Simulation summary

| crystal | space group | system | functional | volume [Å³ per atom] |
|---|---|---|---|---|
| Cs₂SrMgBi₂ | P4̄m2, #115 | - | DFT (PBEsol) | 43 |
| Ge₄SSeTe₂ | R3m, #160 | P = 1.5 GPa | MS2 | 23 |
| CsRb₃Cu₂O₄ | Amm2, #38 | - | HSE06 hybrid DFT | 24 |
| Hg2PtCu3 | P-3m1 | - | PET-OMat-S (machine-learned potential) | 16 |